Computed values

When SrGa$_{3}$CmO$_{7}$ (Cmm2) is calculated with r²SCAN, the total moment μ$_{tot}$ is 0.00 μB per formula unit.
When CmSb$_{5}$O$_{12}$ (R$\bar{3}$m) is calculated with r²SCAN, the total moment μ$_{tot}$ is 7 μB per formula unit and the μ_0M_s is 0.33 T.
When FeCmO3 (Pnma) is calculated with r²SCAN+U, the total moment μ$_{tot}$ is 0.00 μB per formula unit.
When AmCmV$_{2}$O$_{8}$ (I$\bar{4}$m2) is calculated with r²SCAN, the total moment μ$_{tot}$ is 0.00 μB per formula unit.